Task: estimate the r2SCAN+SOC result for Sc at the Mo position (Sc_Mo) in WC-type MoN (doped with 25% scandium).
Answer: near-Fermi-level density of states (DOS, window half-width ≈ 0.4 eV) 0.269 states/eV per atom